Simulation summary

[DD-r²SCAN] Si, In substitutional paired with interstitial Ni (In_Si–Ni_i), energetically preferred configuration in each charge state: lowest principal value of the elastic dipole (positive if it expands the crystal) (charge 0) = 4.7 eV, middle principal value of the elastic dipole (positive if it expands the crystal) (charge 0) = 12.3 eV, highest principal value of the elastic dipole (positive if it expands the crystal) (charge 0) = 14.3 eV
[DFT-HSE06] an O vacancy with added 2 F near the interface of amorphous ZrO2 on amorphous SiO2, 0.3 Å into the amorphous ZrO2 from interface 1 (remark: one site in one model; not checked against measurements): binding energy (positive if bound) relative to 2 separate atoms of interstitial F 4.9 Å into the amorphous SiO2 (Fermi level at the CBM of amorphous ZrO2) = 1.98 eV
[TASK on r²SCAN+rVV10 geometries] short-circuited Pt(001)/BaTiO3(001)/Pt(001) capacitor with a tetragonal P4mm film, 17 cation planes thick, ending in BaO, fcc Pt strained to fit the film, abrupt single-domain model, with Sr in place of all the outermost cations at its top interface, at the bottom electrode (remark: the same calculation in r2SCAN+rVV10 missed its lab check; includes any change in the interface's bonding): change in the electron barrier on polarization switching (pointing away from the electrode minus toward it) = -0.55 eV
[DFT-r2SCAN] amorphous Ga-Zn oxide (Ga:Zn = 1:2), Zn atom (bonded to 4 O; 3.82 Å from the defect) at interstitial H (charge -1; as a hydroxyl; nearest metals Ga at 2.4 Å, Zn at 2.5 Å, Zn at 2.5 Å, Zn at 2.7 Å and Zn at 2.7 Å) (remark: such values missed their lab check; a learned potential made the glass; metals trap two of the electrons, and in HSE06 such forms are almost never as stable as charge +1; includes a lasting rearrangement of the glass): quadrupole coupling C_Q of ⁶⁷Zn = -16.3 MHz, field-gradient asymmetry η = 0.46
[TASK] N on Si's site near the interface of SiO2 on Si(001) (model 3), 0.8 Å into the amorphous SiO2 from interface 1 (remark: one site in one model; includes a wider rearrangement of the stack; its rebonding leaves an atom further out short of a bond; the same calculation in HSE06 missed its lab check): transition level above valence band of Si (+1/0) = 0.14 eV, transition level above valence band of Si (0/-1) = 0.73 eV
[DFT-HSE06] low-density a-InGaZnO4 (5.24 g/cm³) with interstitial H, 168-atom supercell, sample 8 (remark: a learned potential made the glass; the activation energy is too high, to judge by measurements): long-range migration barrier from the deepest site (charge +1) = 1.38 eV
[HSE06 ΔSCF on r²SCAN geometries] monoclinic HfO2, S-on-O substitution paired with a Ta-on-Hf substitution (S_O–Ta_Hf), charge +1, on the O site with 3 Hf at 2.04 to 2.14 Å, atom: Ta with 6 O at 1.95 to 2.25 Å and 1 S at 2.32 Å, part of the defect (remark: such values missed their lab check, which had only other elements; the frozen core may make Ta's shifts 10 to 20% too large): core-level Ta 4f binding-energy shift (relative to Ta on Hf's site at charge +1) = -0.45 eV
[PBEsol on HSE06 geometries] cubic Y2O3, Ca-on-Y substitution paired with a N-on-O substitution (Ca_Y–N_O), charge +1, spin 1/2, on the Y site with 6 O at a mean 2.28 Å, about C1 symmetry, nucleus: O with 4 Y at 2.22 to 2.35 Å, 3.01 Å from the atom with the most spin (remark: the sign means little, as η is near 1): quadrupole coupling eQVzz/h of ¹⁷O = -0.57 MHz
[DFT-PBEsol] La segregated at the Σ9 (114)[1-10] symmetric tilt grain boundary in bcc Mo, Γ = 1/0.84 atoms/nm² (remark: only its sign in r2SCAN was checked against measurements): Rice-Wang change in the work of separation per solute atom (negative if embrittling) (solute at its most stable site on either fracture surface) = -1.98 eV
[r²SCAN with HSE06 band edges + a hydrogenic model with r²SCAN's band mass] tetragonal PbTiO3 [P4mm, No. 99], K-on-Pb substitution (K_Pb) (remark: the host's gap is unsure; this method missed its lab check): transition level above valence band (0/-1) = 0.01 eV, transition level below conduction band (0/-1) = 3.05 eV
[HISS] rutile TiO2, Os-on-Ti substitution (Os_Ti), net spin moment: 1 μB for charge -1, 0 μB for charge -2 (remark: the spin is unsure; a lower electronic state was found; depends on the cell's size; the host also self-traps holes; such values missed their lab check): emission width at 0 K (hole capture at charge -2) = 0.44 eV
[DFT-HSE06] interstitial H near the interface of Al2O3 on cation-terminated In0.5Ga0.5As(001), 4.4 Å into the amorphous Al2O3 from interface 1, the upper cation-terminated (001) face of In0.5Ga0.5As against Al2O3, bonded to 1 O at charge +1, bonded to 1 Al at charge -1 (remark: one site in one model; one charge is only metastable; not converged with the cell's size; its depth differs with its charge; this method missed its lab check; includes rebonding): mass-weighted displacement ΔQ between the charge states (+1/0) = 10.1 amu^½ Å